14H-PbI2 (P3m1), sheet, 4 layers; rVV10; EA: 4.16 eV
monoclinic Be2ZnTe3 (Cc, #9), (010) slab, 18.3 Å film; DFT-LDA; EA: 3.41 eV
orthorhombic KHg2AlS4 (I222, #23), (001) slab, 12.7 Å film; HSE06 hybrid DFT; EA: 3.71 eV
orthorhombic Cu2SiSe3 (Cmc2_1, #36), (100) slab, 5.7 Å film; HISS; EA: 3.51 eV
fluorite calcium difluoride, (311) slab, 4.9 Å film; DFT-LDA; EA: 1.62 eV
orthorhombic Rb2PdP2 (Cmcm, #63), (100) slab, 6.5 Å film; DFT (PBEsol); EA: 0.86 eV
rhombohedral GdTlTe2 (R-3m, #166), (11-20) slab, 8.8 Å film; mBEEF; EA: 3.79 eV
hexagonal WSTe (P6_3mc, #186), freestanding sheet, 2 layers; r2SCAN meta-GGA (remark: doubtful); EA: 3.02 eV
Sr2TiPtO6 (I4/m), (100) surface, 8.2 Å film; HSE06 hybrid DFT; EA: 4.84 eV
monoclinic FrCuAs (C2/m, #12), (110) slab, 11.9 Å film; HSE06 hybrid DFT; EA: 3.64 eV
cubic RbK2P (Fm-3m, #225), (110) slab, 8.4 Å film; HSE06 hybrid DFT; EA: 2.21 eV
monoclinic ordered GaTe0.25Se0.25S0.5 (Pm, #6), freestanding sheet, 1 layer; r2SCAN+D3(BJ)-ATM (remark: doubtful); EA: 3.62 eV
trigonal Rb2LiRhH6 (P-3m1, #164), (11-20) slab, 8.9 Å film; HSE06 hybrid DFT; EA: 1.82 eV
trigonal ordered Hg0.25Zn0.75S0.75Te0.25 (P3m1, #156), (11-20) slab, 4.0 Å film; r2SCAN meta-GGA; EA: 3.47 eV
ScGa2AlO6 (C2/c), (001) surface, 5.2 Å film; r2SCAN+rVV10; EA: 4.02 eV
monoclinic PbSnS2 (C2/m, #12), (010) slab, 4.1 Å film; r2SCAN+SOC; EA: 3.43 eV
tetragonal vanadium(III) nitride (I4_1md, #109), (110) slab, 7.5 Å film; HISS; EA: 2.55 eV
Cs2KIrF6 (Fm-3m), (110) surface, 12.8 Å film; HISS; EA: 1.39 eV
rhombohedral BeCd3S2Te2 (R3m, #160), (11-20) slab, 4.2 Å film; HSE12; EA: 3.08 eV
ordered In2SSe1.5Te0.5, neutral tellurium antisite on the sulfur site (site 1 of 2) in a sheet, 20-atom cell; PBEsol+D3(BJ) (remark: doubtful); EA: 5.24 eV
orthorhombic BiSF (Pnma, #62), freestanding sheet, 3 layers; DFT-LDA; EA: 4.54 eV
monoclinic ordered AlP0.6As0.4 (C2, #5), (100) slab, 17.6 Å film; rSCAN; EA: 4.67 eV
HgAlSCl (P3m1), (11-20) surface, 3.6 Å film; HSE06 hybrid DFT; EA: 2.55 eV
monoclinic gadolinium orthoniobate (C2/c, #15), (010) slab, 5.5 Å film; r2SCAN meta-GGA; EA: 3.19 eV